DFT results

Crystal, Symmetry, Case, lab value, Theory, Remark, Surface energy [J/m²]
Mg₁₁InSe₈S₄, "P1, No. 1", (01-1)-oriented surface, -, r2SCAN, may be polar, 0.63
TiTa₃Si₂, "Cmmm, No. 65", (201)-oriented surface, -, r2SCAN, -, 2.73
Zr₁₅WO₉N₁₆, "R3, No. 146", (10-11)-oriented surface, -, r2SCAN, -, 1.60
MnFe5Al2, P-4m2, (212) surface, -, r2SCAN, -, 1.96
Ir₄Cu₂Ga₉, "R3, No. 146", (12-32)-oriented surface, -, r2SCAN, -, 1.29
MgO, P63/mmc, (10-12) surface, MgO (Fm-3m): surface energy 1.2 J/m² (298 K), r2SCAN, -, 2.09
MgZn3O4, Cmcm, (110) surface, -, r2SCAN, -, 0.78
Nb3O7, C2/m, (001) surface, -, r2SCAN, -, 0.65